Within ωB97X-D3(BJ), the gas-phase reaction MoCp2 + C6H5OH → MoH(OC6H5)Cp2 (second reactant: a molecular model of a phenolic hydroxyl; surface modeled: an oxidised carbon mask, or a resist) is found to have a Mo partial charge in the first reactant (Hirshfeld scheme) of 0.36 e, a separation between the H and O atoms of the second reactant's reacting bond of 0.96 angstrom and a Mayer bond order of the reacting H-O bond in the second reactant of 0.96.